We ran PBEsol on LaSi₂NbO₈ (I4̄m2) and found that its Hill-averaged shear modulus GH is 67.73 GPa, its Young's modulus (Voigt–Reuss–Hill average) is 181.2 GPa, its C11 is 337.2 GPa, its C12 is 52.31 GPa and its C13 is 123.6 GPa.